First-principles data

## wurtzite AlN, Re atom occupying an Al lattice site (Re_{Al}), charge -1, spin 5/2, about C3v symmetry, nucleus: Al with 4 N at 1.85 to 1.90 Å, 3.22 Å from the atom with the most spin, mean of 3 alike
DD-PBE0 on HSE06 geometries results
quadrupole coupling constant C_Q(²⁷Al): -2.45 MHz
Voronoi atomic spin population ρ: 0.018 electrons

## θ-Al2O3, complex formed by interstitial H and a missing Al atom (H_{i}–V_{Al}), charge 0, spin 1, on the Al site with 4 O at a mean 1.77 Å, about C1 symmetry, nucleus: Al with 6 O at 1.81 to 1.97 Å, part of the defect, 3.53 Å from the atom with the most spin
hybrid DFT (HSE06) results
quadrupole coupling constant C_Q(²⁷Al): 5.67 MHz
asymmetry of the EFG tensor: 0.61
Voronoi atomic spin population ρ: -0.009 electrons
PAW-sphere s spin population of the atom: -0.003 electrons
p-orbital spin population in the atom's PAW sphere: -0.004 electrons
integrated d spin density inside the atomic PAW sphere: -0.002 electrons